Calculated properties

Li<sub>2</sub>Ni<sub>5</sub>TiO<sub>8</sub> (space group Immm, No. 71), (110)-oriented surface | r2SCAN (remark: may be polar) | E<sub>surf</sub>: 1.12 J m⁻²
SiS<sub>2</sub>F<sub>12</sub> (space group R-3m, No. 166), (10-11)-oriented surface | r2SCAN+rVV10 (remark: perhaps lowered by a distortion) | E<sub>surf</sub>: 0.11 J m⁻²
CdGa<sub>6</sub>As<sub>4</sub>Se<sub>4</sub> (space group P-42m, No. 111), (001)-oriented surface | r2SCAN+rVV10 | E<sub>surf</sub>: 0.60 J m⁻²
SnGeSeS (space group Pmc21), (112) surface | r2SCAN+rVV10 | E<sub>surf</sub>: 0.48 J m⁻²